Computed values

When a zero-bias junction of FE Hf0.5Zr0.5O2(001) (Pca2_1) with Ti-terminated TiN(111) on both sides (8 cation planes thick, ordered alloy, rock-salt TiN strained to fit the film, abrupt single-domain model, polarization counted from cubic fluorite, with 1/2 O removed and 1/2 N added for each outermost cation at its top interface, at the bottom electrode) is calculated with spin-polarized r2SCAN+rVV10 on geometries relaxed without spin (remark: the same calculation in r2SCAN+rVV10 missed its lab check; includes any change in the interface's bonding), the n-type SBH difference between polarization states (away from minus toward the electrode) is 0.56 eV.
We ran PBEsol on r2SCAN+rVV10 geometries on an orthorhombic (Pca2_1) Hf0.5Zr0.5O2(001) ferroelectric capacitor with W(110) electrodes at zero bias (8 cation planes thick, ordered alloy, bcc W strained to fit the film, abrupt single-domain model, polarization counted from cubic fluorite, with Ta in place of the metal of the electrode's first plane at its top interface, at the top electrode) (remark: the same calculation in r2SCAN+rVV10 missed its lab check; includes any change in the interface's bonding) and found that its n-type SBH difference between polarization states (away from minus toward the electrode) is -0.05 eV.
We ran LDA on r2SCAN+rVV10 geometries on a shorted capacitor of polar (Pca21) Hf0.5Zr0.5O2 (001) between O-ended IrO2(100) electrodes (8 cation planes thick, ordered alloy, rutile IrO2 strained to fit the film, abrupt single-domain model, polarization counted from cubic fluorite, with 1/2 O removed and 1/2 F added for each outermost cation at its top interface, at the bottom electrode) (remark: the same calculation in r2SCAN+rVV10 missed its lab check; an electrode reconstructed; includes any change in the interface's bonding) and found that its n-type SBH difference between polarization states (away from minus toward the electrode) is 1.93 eV.
We ran LDA on r2SCAN+rVV10 geometries on a shorted capacitor of polar (Pca21) Hf0.5Zr0.5O2 (001) between Ta-ended TaC(111) electrodes (8 cation planes thick, ordered alloy, rock-salt TaC strained to fit the film, abrupt single-domain model, polarization counted from cubic fluorite) (remark: the same calculation in r2SCAN+rVV10 missed its lab check; includes any change in the interface's bonding) and found that its n-type SBH difference between polarization states (away from minus toward the electrode) is -0.71 eV.
We ran LDA on r2SCAN+rVV10 geometries on an orthorhombic (Pca2_1) Hf0.5Zr0.5O2(001) ferroelectric capacitor with Mo(110) electrodes at zero bias (8 cation planes thick, ordered alloy, bcc Mo strained to fit the film, abrupt single-domain model, polarization counted from cubic fluorite, with 1/2 F added for each outermost cation at its top interface, at the top electrode) (remark: the same calculation in r2SCAN+rVV10 missed its lab check; includes any change in the interface's bonding) and found that its n-type SBH difference between polarization states (away from minus toward the electrode) is -0.48 eV.
When a T-phase (P4mm) PbZr0.5Ti0.5O3 (001) layer between two grounded Al (001) contacts (16 cation planes thick, ending in (Zr,Ti)O2 below and PbO above, ordered alloy, fcc Al strained to fit the film, abrupt single-domain model, at the top electrode) is calculated with LDA on r2SCAN+rVV10 geometries (remark: the same calculation in r2SCAN+rVV10 missed its lab check; an electrode reconstructed; carriers spilled into the film in r2SCAN+rVV10, so barriers and fields reflect a pinned band edge, not the interface; includes any change in the interface's bonding), the n-type SBH difference between polarization states (away from minus toward the electrode) is 0.34 eV.
When a shorted capacitor of polar (Pca21) Hf0.5Zr0.5O2 (111) between Ir(111) electrodes (6 cation planes thick, ordered alloy, fcc Ir strained to fit the film, abrupt single-domain model, polarization counted from cubic fluorite, with 1/2 H added for each outermost cation at its top interface, at the top electrode) is calculated with PBEsol on r2SCAN+rVV10 geometries (remark: the same calculation in r2SCAN+rVV10 missed its lab check; includes any change in the interface's bonding), the n-type SBH difference between polarization states (away from minus toward the electrode) is 0.16 eV.
We ran r2SCAN+rVV10 on a T-phase (P4mm) PbZr0.5Ti0.5O3 (001) layer between two grounded Cr (001) contacts (17 cation planes thick, ending in PbO, ordered alloy, bcc Cr strained to fit the film, abrupt single-domain model) (remark: this method missed its lab check; sensitive to spin; a band edge is near the Fermi level in r2SCAN+rVV10, so carriers may spill into the film; electrons in the film probably pin an interface's barrier; includes any change in the interface's bonding) and found that its n-type SBH difference between polarization states (away from minus toward the electrode) is -0.21 eV.
We ran r2SCAN+rVV10 on a wurtzite Al0.67Sc0.33N(0001) film sandwiched between Ti-terminated TiN(111) electrodes under short-circuit conditions (8 cation planes thick, ordered alloy with zigzag chains of the rarer cation, rock-salt TiN strained to fit the film, single domain, with Si in place of all the outermost cations at its top interface, at the top electrode) (remark: this method missed its lab check; the electrode is strained by up to 5.6%; an interface reacted; carriers spilled into the film in r2SCAN+rVV10, so barriers and fields reflect a pinned band edge, not the interface; includes any change in the interface's bonding) and found that its n-type SBH difference between polarization states (away from minus toward the electrode) is -2.34 eV and its effective screening length is -0.086 angstrom.
When a shorted capacitor of wurtzite Al0.67Sc0.33N (0001) between Mo(110) electrodes (8 cation planes thick, ordered alloy with zigzag chains of the rarer cation, bcc Mo strained to fit the film, abrupt single-domain model, with 1/3 N removed and 1/3 O added for each outermost cation at its top interface, at the bottom electrode) is calculated with PBEsol on r2SCAN+rVV10 geometries (remark: the same calculation in r2SCAN+rVV10 missed its lab check; includes any change in the interface's bonding), the n-type SBH difference between polarization states (away from minus toward the electrode) is -0.39 eV.
We ran TASK on r2SCAN+rVV10 geometries on the short-circuited Pt/o-Hf0.5Zr0.5O2/Pt heterostructure (polar Pca2_1 phase, all layers (111)-oriented) (6 cation planes thick, ordered alloy, fcc Pt strained to fit the film, abrupt single-domain model, polarization counted from cubic fluorite, with 1/2 O removed and 1/2 N added for each outermost cation at its top interface, at the bottom electrode) (remark: the same calculation in r2SCAN+rVV10 missed its lab check; an electrode reconstructed; includes any change in the interface's bonding) and found that its n-type SBH difference between polarization states (away from minus toward the electrode) is 0.08 eV.
When an orthorhombic (Pca2_1) ZrO2(001) ferroelectric capacitor with Mo(110) electrodes at zero bias (8 cation planes thick, bcc Mo strained to fit the film, abrupt single-domain model, polarization counted from cubic fluorite, with 1/2 O removed and 1/2 N added for each outermost cation at its top interface, at the top electrode) is calculated with PBEsol on r2SCAN+rVV10 geometries (remark: the same calculation in r2SCAN+rVV10 missed its lab check; includes any change in the interface's bonding), the n-type SBH difference between polarization states (away from minus toward the electrode) is 0.55 eV.
We ran RPBE on r2SCAN+rVV10 geometries on a shorted capacitor of tetragonal (P4mm) PbZr0.5Ti0.5O3 (001) between TiC(001) electrodes (17 cation planes thick, ending in (Zr,Ti)O2, ordered alloy, rock-salt TiC strained to fit the film, abrupt single-domain model) (remark: the same calculation in r2SCAN+rVV10 missed its lab check; the electrode is strained by up to 7.7%; carriers spilled into the film in r2SCAN+rVV10, so barriers and fields reflect a pinned band edge, not the interface; includes any change in the interface's bonding) and found that its n-type SBH difference between polarization states (away from minus toward the electrode) is 1.14 eV.
When a short-circuited CoSi2(001)/Hf0.5Zr0.5O2(001)/CoSi2(001) capacitor with a ferroelectric Pca2_1 film and Si-terminated electrodes (8 cation planes thick, ordered alloy, fluorite-type CoSi2 strained to fit the film, abrupt single-domain model, polarization counted from cubic fluorite, with 1/2 O removed and 1/2 F added for each outermost cation at its top interface, at the bottom electrode) is calculated with PBEsol on r2SCAN+rVV10 geometries (remark: the same calculation in r2SCAN+rVV10 missed its lab check; the electrode is strained by up to 5.1%; includes any change in the interface's bonding), the n-type SBH difference between polarization states (away from minus toward the electrode) is 0.07 eV.